Calculated properties

Au₁₁Bi₆ReSb₁₂Te₆ in P3̄ was studied in r2SCAN meta-GGA, where its E_form equals -0.01 eV per atom.

I₂TeZr₂ in R3m was studied in rev-vdW-DF2, where its E_form equals -0.92 eV per atom.

Ti5Nb3B8C4 in R-3m was studied in r2SCAN meta-GGA, where its E_form equals -0.94 eV per atom.

Within HSE06 hybrid DFT, H₃KSSi in C2/m is found to have an E_form of -0.50 eV per atom.

Sr3In2O5Cl2 in P42/mnm was studied in r²SCAN+rVV10, where its E_form equals -2.56 eV per atom.

Ca4NiO6 in R-3c was studied in r2SCAN meta-GGA, where its E_form equals -2.64 eV per atom.

CoFeHfScSi₂ in Pmn2₁ was studied in r2SCAN meta-GGA, where its E_form equals -0.70 eV per atom.

Fe2AlB4 in Immm was studied in r2SCAN meta-GGA, where its E_form equals -0.12 eV per atom.

AuMo₂N₃ in P6̄m2 was studied in r2SCAN meta-GGA, where its E_form equals -0.36 eV per atom.

T2-Al₂C₂Mg was studied in HSEsol, where its E_form equals -0.15 eV per atom.

Within r2SCAN meta-GGA, GdLi₂N₃Si in C2/m is found to have an E_form of -1.23 eV per atom.

Zn3GaS4Br in I-4 was studied in r²SCAN+rVV10, where its E_form equals -0.93 eV per atom.

Within r2SCAN meta-GGA, Ti3C2O2 in R-3m is found to have an E_form of -1.88 eV per atom.

calcium scandate (CaSc₂O₄) in Fd3̄m was studied in r2SCAN meta-GGA, where its E_form equals -3.67 eV per atom.

Al₂In₂NiPd₇ in Pm was studied in r²SCAN+rVV10, where its E_form equals -0.61 eV per atom.

Sc2HfGeSe6 in R-3 was studied in r2SCAN meta-GGA, where its E_form equals -1.44 eV per atom.

Within r²SCAN+U+rVV10, BiCu2O4 in I41/a is found to have an E_form of -0.97 eV per atom.

Within r2SCAN meta-GGA, Sc2Os3Al in P63/mmc is found to have an E_form of -0.49 eV per atom.

Within r²SCANh, Be2TiN2 in P63/mmc is found to have an E_form of -1.34 eV per atom.

Ga₂Ir₃Sc in Cmmm was studied in r2SCAN meta-GGA, where its E_form equals -0.72 eV per atom.

As₇HIn₈S₃₁Si in P1 (non-spin-polarized) was studied in r²SCAN+rVV10, where its E_form equals -0.32 eV per atom.

Within r²SCANh, As₂Be₂Ca in P3̄m1 is found to have an E_form of -0.78 eV per atom.

Within r2SCAN meta-GGA, Co4ZnAl3 in Im-3m is found to have an E_form of -0.37 eV per atom.

Ag₂O₅SiZr in Pnma (non-spin-polarized) was studied in r2SCAN meta-GGA, where its E_form equals -2.28 eV per atom.

Within HSE06+D3, BrCd₅ClH₂S₅ in Pmn2₁ is found to have an E_form of -0.69 eV per atom.

Within r²SCANh, BHfMg₅Nb₅O₂₁ in Cc (non-spin-polarized) is found to have an E_form of -2.98 eV per atom.

Within r²SCAN+rVV10, Bi₂S in P3̄m1 is found to have an E_form of -0.21 eV per atom.

ClNbS in P6₃mc was studied in HSE06+D3, where its E_form equals -1.39 eV per atom.

F₁₈Nb₈Pb₉S₁₆ in P3̄ was studied in r2SCAN meta-GGA, where its E_form equals -1.88 eV per atom.

Within r2SCAN meta-GGA, CdCsDySe₃ in Cmcm is found to have an E_form of -1.61 eV per atom.

Within HSE06 hybrid DFT, GeHf₂O₅ in P2₁/c is found to have an E_form of -3.00 eV per atom.

Ag₂MgSe₄Sn in I4̄2m was studied in r²SCAN+rVV10, where its E_form equals -0.55 eV per atom.